Zn$_{6}$S$_{5}$Te (Cm), +1% uniaxial strain along [010]; HSE06 hybrid DFT (remark: without LO-TO splitting); highest phonon wavenumber at q = 0 (without LO–TO splitting) 333 1/cm
LaSc$_{2}$In$_{3}$ (P4/mmm); vdW-DF3-opt1; minimum optical phonon frequency ω$_{min}$ at the Γ point (imaginary modes negative) 71.27 1/cm
Rh$_{2}$In$_{3}$ (P$\bar{3}$m1), at 4 GPa; DFT (PBEsol); minimum optical phonon frequency ω$_{min}$ at the Γ point (imaginary modes negative) 109.6 1/cm
AlZn (I4$_{1}$/amd); HISS; DOS within ~0.2 eV of E$_{F}$ 0.259 states/eV per atom; Fermi-surface average of v$_{F}$ 17.45 10⁵ m/s
Ni2WCu (P4/mmm); PET-OMAD-S (machine-learned potential); mean atomic volume 12 Å3/atom
Ba$_{2}$GaO$_{3}$Cl (P4/nmm); DFT (PBEsol); bulk modulus K 70 GPa
TaAgPd (Ama2); HISS; calculated energy gap 0.0 eV
ordered BeZnTe$_{0.5}$Se$_{1.5}$ (Pm), +1% biaxial strain in the (100) plane; r2SCAN meta-GGA; maximum first-shell bond length around selenium 2.504 Å; strain along the (100) plane normal -0.438 %
Ag$_{4}$Al (Immm); r2SCAN meta-GGA; mass per unit volume 9.058 g cm⁻³; mean NN distance 2.835 Å; a 2.912 Å; unit-cell edge length b 3.949 Å; unit cell dimension c 14.62 Å; average Ag-site bond length (12 nearest neighbors) 2.883 Å
zinc-blende CdS (F$\bar{4}$3m), +4.5% shear strain between [110] and [001]; GW (G₀W₀@r2SCAN); calculated energy gap 2.1 eV [measured: unstrained CdS (cubic, F-43m): band gap 2.5 eV (298 K)]
YSc$_{3}$In$_{4}$ (I4/mmm); SevenNet-l3i5 (machine-learned potential); formation energy from the elements -0.5 eV/atom
Cd4Se3Te (P3m1); DFT (PBEsol); formation energy from the elements -0.5 eV/atom